Computed values

According to DFT-PBEsol, SrCuSb in P4/nmm, no. 129 (in the SrCuBi lattice) (remark: doubtful: differences from other cells or methods may come from unequal k-meshes, smearings or other settings) has an elastic tensor component C44 of 24.21 GPa. According to rigid-ion Morse (force field), Mg4ScAlO7 in P63/mmc, no. 194 has an elastic tensor component C44 of 41.07 GPa, a ν_VRH of 0.356, a speed of sound (longitudinal, polycrystalline) of 8.287 km/s, an aggregate shear-wave velocity VS of 3.916 km/s and a Debye temperature ΘD from the average sound velocity of 583.6 K.